When CaGeSi (space group P-6m2, hexagonal) is calculated with r2SCAN, the middle principal plasma frequency normalised by the highest is 1, the α_sol (flat surface) is 33 %, the visible light transmittance of a film 10 nm thick is 37 %, the plasmonic figure of merit −ε′/ε″ at 555 nm is 1.06, the reflectance (555 nm) is 57 % and the reflectivity difference ΔR between polarisations at λ = 555 nm is 57 points.
When Al20Si4P15 (space group Pmma, orthorhombic) is calculated with r2SCAN, the middle principal plasma frequency normalised by the highest is 0.80, the α_sol (flat surface) is 67 %, the visible light transmittance of a film 200 nm thick is 0.00 %, the plasmonic figure of merit −ε′/ε″ at 555 nm is 0.00, the reflectance (555 nm) is 30 % and the reflectivity difference ΔR between polarisations at λ = 555 nm is 14 points.
We ran r2SCAN+rVV10 on BiTe (space group R-3m, rhombohedral) and found that its middle principal plasma frequency normalised by the highest is 1, its α_sol (flat surface) is 6 %, its plasmonic figure of merit −ε′/ε″ at 350 nm is 4.31, its reflectance (350 nm) is 86 % and its reflectivity difference ΔR between polarisations at λ = 350 nm is 1 points.
When W2Be2C3 (space group P63/mmc, hexagonal) is calculated with r2SCAN (remark: only rough, in a semimetal), the middle principal plasma frequency normalised by the highest is 1.
When Li3MgSi4 (space group P41, tetragonal) is calculated with r2SCAN, the middle principal plasma frequency normalised by the highest is 0.86, the α_sol (flat surface) is 46 %, the visible light transmittance of a film 10 nm thick is 18 %, the plasmonic figure of merit −ε′/ε″ at 300 nm is 0.50, the reflectance (300 nm) is 59 % and the reflectivity difference ΔR between polarisations at λ = 300 nm is 2 points.
When TiNb2S9 (space group P21/m, monoclinic) is calculated with r2SCAN, the middle principal plasma frequency normalised by the highest is 0.38, the α_sol (flat surface) is 58 %, the visible light transmittance of a film 10 nm thick is 57 %, the plasmonic figure of merit −ε′/ε″ at 633 nm is 0.00, the reflectance (633 nm) is 38 % and the reflectivity difference ΔR between polarisations at λ = 633 nm is 24 points.
When La5CuGeS4 (space group R3m, rhombohedral) is calculated with r2SCAN, the middle principal plasma frequency normalised by the highest is 1, the α_sol (flat surface) is 51 %, the visible light transmittance of a film 10 nm thick is 56 %, the plasmonic figure of merit −ε′/ε″ at 633 nm is 0.00, the reflectance (633 nm) is 33 % and the reflectivity difference ΔR between polarisations at λ = 633 nm is 1 points.
When Ca3Sc2S5 (space group C2/m, monoclinic) is calculated with r2SCAN, the middle principal plasma frequency normalised by the highest is 0.81, the visible light transmittance of a film 200 nm thick is 12 % and the reflectance (555 nm) is 7 %.
We ran r2SCAN on Y7In3N2 (space group Cmmm, orthorhombic) and found that its middle principal plasma frequency normalised by the highest is 0.85, its α_sol (flat surface) is 51 %, its visible light transmittance of a film 10 nm thick is 25 %, its plasmonic figure of merit −ε′/ε″ at 633 nm is 0.00, its reflectance (633 nm) is 52 % and its reflectivity difference ΔR between polarisations at λ = 633 nm is 9 points.
We ran r2SCAN on CoHf2NbS6 (space group R-3, rhombohedral) (wavelength: 633, thickness: 10) (remark: only rough, in a semimetal) and found that its middle principal plasma frequency normalised by the highest is 0.62.
When Cr2Al4SiB2 (space group Cmmm) is calculated with r2SCAN, the middle principal plasma frequency normalised by the highest is 0.96, the α_sol (flat surface) is 25 %, the visible light transmittance of a film 10 nm thick is 14 %, the plasmonic figure of merit −ε′/ε″ at 633 nm is 0.63, the reflectance (633 nm) is 73 % and the reflectivity difference ΔR between polarisations at λ = 633 nm is 9 points.
We ran r2SCAN on Na2Zn9Al8 (space group R-3m, rhombohedral) and found that its middle principal plasma frequency normalised by the highest is 1, its α_sol (flat surface) is 21 %, its visible light transmittance of a film 10 nm thick is 11 %, its plasmonic figure of merit −ε′/ε″ at 633 nm is 0.83, its reflectance (633 nm) is 78 % and its reflectivity difference ΔR between polarisations at λ = 633 nm is 6 points.
We ran r2SCAN on CoGaAl (space group Pnma) and found that its middle principal plasma frequency normalised by the highest is 0.66, its α_sol (flat surface) is 50 %, its visible light transmittance of a film 10 nm thick is 40 %, its plasmonic figure of merit −ε′/ε″ at 633 nm is 0.00, its reflectance (633 nm) is 49 % and its reflectivity difference ΔR between polarisations at λ = 633 nm is 11 points.
When TiTa3S8 (space group P2/m, monoclinic) is calculated with r2SCAN, the middle principal plasma frequency normalised by the highest is 0.52, the α_sol (flat surface) is 56 %, the plasmonic figure of merit −ε′/ε″ at 1064 nm is 0.03, the reflectance (1064 nm) is 49 % and the reflectivity difference ΔR between polarisations at λ = 1064 nm is 33 points.
When SnGeSbP (space group P4mm, tetragonal) is calculated with r2SCAN, the middle principal plasma frequency normalised by the highest is 1, the α_sol (flat surface) is 32 %, the plasmonic figure of merit −ε′/ε″ at 1064 nm is 0.82, the reflectance (1064 nm) is 70 % and the reflectivity difference ΔR between polarisations at λ = 1064 nm is 40 points.
When PtAuTe4 (space group P2/m, monoclinic) is calculated with r2SCAN+rVV10, the middle principal plasma frequency normalised by the highest is 0.99, the α_sol (flat surface) is 32 %, the visible light transmittance of a film 10 nm thick is 19 %, the plasmonic figure of merit −ε′/ε″ at 633 nm is 0.57, the reflectance (633 nm) is 70 % and the reflectivity difference ΔR between polarisations at λ = 633 nm is 4 points.
When Sc17CO6N10 (space group C2/m, monoclinic) is calculated with r2SCAN, the middle principal plasma frequency normalised by the highest is 0.86, the α_sol (flat surface) is 45 %, the visible light transmittance of a film 200 nm thick is 24 %, the reflectance (555 nm) is 5 % and the reflectivity difference ΔR between polarisations at λ = 555 nm is 3 points.
We ran r2SCAN on MgCu2-type BaPd2 and found that its middle principal plasma frequency normalised by the highest is 1, its α_sol (flat surface) is 51 %, its visible light transmittance of a film 10 nm thick is 23 %, its plasmonic figure of merit −ε′/ε″ at 633 nm is 0.00, its reflectance (633 nm) is 54 % and its reflectivity difference ΔR between polarisations at λ = 633 nm is 0 points.
We ran r2SCAN on MnHg2In4Sn2 (space group C2/m) and found that its middle principal plasma frequency normalised by the highest is 0.85, its α_sol (flat surface) is 24 %, its visible light transmittance of a film 10 nm thick is 17 %, its plasmonic figure of merit −ε′/ε″ at 633 nm is 0.92, its reflectance (633 nm) is 76 % and its reflectivity difference ΔR between polarisations at λ = 633 nm is 13 points.
When TaCrGe (space group P-62m, hexagonal) is calculated with r2SCAN, the middle principal plasma frequency normalised by the highest is 0.74, the α_sol (flat surface) is 46 %, the visible light transmittance of a film 10 nm thick is 17 %, the plasmonic figure of merit −ε′/ε″ at 633 nm is 0.00, the reflectance (633 nm) is 51 % and the reflectivity difference ΔR between polarisations at λ = 633 nm is 5 points.
When Na3IrB (space group P4/nmm, tetragonal) is calculated with r2SCAN, the middle principal plasma frequency normalised by the highest is 1, the α_sol (flat surface) is 32 %, the visible light transmittance of a film 10 nm thick is 74 %, the plasmonic figure of merit −ε′/ε″ at 633 nm is 1.38, the reflectance (633 nm) is 63 % and the reflectivity difference ΔR between polarisations at λ = 633 nm is 13 points.
We ran r2SCAN on Li4SiB2 (space group P-6m2) and found that its middle principal plasma frequency normalised by the highest is 1, its α_sol (flat surface) is 35 %, its visible light transmittance of a film 10 nm thick is 57 %, its plasmonic figure of merit −ε′/ε″ at 633 nm is 1.59, its reflectance (633 nm) is 62 % and its reflectivity difference ΔR between polarisations at λ = 633 nm is 63 points.
When Rh2Ir (space group Immm, orthorhombic) is calculated with r2SCAN, the middle principal plasma frequency normalised by the highest is 0.92, the α_sol (flat surface) is 18 %, the visible light transmittance of a film 10 nm thick is 9 %, the plasmonic figure of merit −ε′/ε″ at 633 nm is 0.93, the reflectance (633 nm) is 80 % and the reflectivity difference ΔR between polarisations at λ = 633 nm is 1 points.
When pyrochlore-type NiF3 is calculated with r2SCAN (remark: only rough, in a semimetal), the middle principal plasma frequency normalised by the highest is 1.
When Ca4Ti2Ta3N9 (space group P-3m1, trigonal) is calculated with r2SCAN, the middle principal plasma frequency normalised by the highest is 1, the α_sol (flat surface) is 54 %, the visible light transmittance of a film 200 nm thick is 2 %, the plasmonic figure of merit −ε′/ε″ at 555 nm is 0.00, the reflectance (555 nm) is 22 % and the reflectivity difference ΔR between polarisations at λ = 555 nm is 9 points.
We ran r2SCAN on La4Re6O19 (space group I23, cubic) (wavelength: 633, thickness: 10) (remark: only rough, in a semimetal) and found that its middle principal plasma frequency normalised by the highest is 0.65.
When NbNi4Zn (space group F-43m, cubic) is calculated with r2SCAN, the middle principal plasma frequency normalised by the highest is 1, the α_sol (flat surface) is 35 %, the visible light transmittance of a film 10 nm thick is 18 %, the plasmonic figure of merit −ε′/ε″ at 633 nm is 0.10, the reflectance (633 nm) is 55 % and the reflectivity difference ΔR between polarisations at λ = 633 nm is 0 points.
We ran r2SCAN+rVV10 on Li17Mg5Pd7Ge7Te4 (space group R3m, rhombohedral) and found that its middle principal plasma frequency normalised by the highest is 1, its α_sol (flat surface) is 50 %, its visible light transmittance of a film 10 nm thick is 72 %, its plasmonic figure of merit −ε′/ε″ at 633 nm is 0.00, its reflectance (633 nm) is 15 % and its reflectivity difference ΔR between polarisations at λ = 633 nm is 5 points.
When BaMg2Cd4 (space group I4/mmm, tetragonal) is calculated with r2SCAN, the middle principal plasma frequency normalised by the highest is 0.89, the α_sol (flat surface) is 29 %, the visible light transmittance of a film 10 nm thick is 19 %, the plasmonic figure of merit −ε′/ε″ at 350 nm is 1.86, the reflectance (350 nm) is 76 % and the reflectivity difference ΔR between polarisations at λ = 350 nm is 4 points.
We ran r2SCAN+rVV10 on LaSb9As (space group P4/nmm, tetragonal) and found that its middle principal plasma frequency normalised by the highest is 1, its α_sol (flat surface) is 12 %, its visible light transmittance of a film 10 nm thick is 21 %, its plasmonic figure of merit −ε′/ε″ at 532 nm is 3.44, its reflectance (532 nm) is 90 % and its reflectivity difference ΔR between polarisations at λ = 532 nm is 1 points.
We ran r2SCAN on Bi3Se4 (space group R-3m, rhombohedral) and found that its middle principal plasma frequency normalised by the highest is 1, its α_sol (flat surface) is 48 %, its visible light transmittance of a film 10 nm thick is 13 %, its plasmonic figure of merit −ε′/ε″ at 633 nm is 0.00, its reflectance (633 nm) is 50 % and its reflectivity difference ΔR between polarisations at λ = 633 nm is 6 points.
When CaAlSi (space group Pnma, orthorhombic) is calculated with r2SCAN, the middle principal plasma frequency normalised by the highest is 0.71, the α_sol (flat surface) is 47 %, the visible light transmittance of a film 10 nm thick is 27 %, the plasmonic figure of merit −ε′/ε″ at 532 nm is 0.00, the reflectance (532 nm) is 45 % and the reflectivity difference ΔR between polarisations at λ = 532 nm is 21 points.